Computed values

Compound & Case & Functional & Remark & Initial-state O 1s binding-energy shift (relative to its element's mean in the defect-free film) [eV] & Initial-state O 1s binding-energy shift (relative to the same atom without the defect) [eV] \\
\hline
amorphous-phase InGaZnO$_4$ & O atom (bonded to 2 In and 1 Ga; to 3 In and 1 Ga without the defect; 3.25 Å from the defect) at interstitial H (charge +1; as a hydroxyl; nearest metals In at 2.6 Å, In at 2.7 Å, Ga at 3.0 Å, Ga at 3.0 Å and Zn at 3.4 Å) & DFT (r2SCAN) & not checked against measurements; a learned potential made the glass; without the cell's charged background, about 0.2 eV higher per unit of positive charge; with the core hole its sign may differ & -0.34 & -0.28 \\